DFT results

Hf2Sn [Cmmm], -1% biaxial strain in the (100) plane; r2SCAN; density of states within about 0.2 eV of the Fermi level: 0.597 states/eV per atom; energy relative to the unstrained cell: 1.862 meV/atom; mean in-plane stress, positive in tension: -1.382 GPa
A15 V3Au [Pm-3n], -2.4% biaxial strain in the (001) plane; OFR2 (remark: doubtful: the average over energy may be far from the value at the Fermi level itself, and can even change the other way); density of states within about 0.2 eV of the Fermi level: 1.653 states/eV per atom